| Crystal | Symmetry | Method | Remark | Magnetic moment [μ_B/atom] |
|---|---|---|---|---|
| tetragonal NaCo4Be2As2 | #123 | DFT (r2SCAN) | the magnetic order is undecided | 0.0 |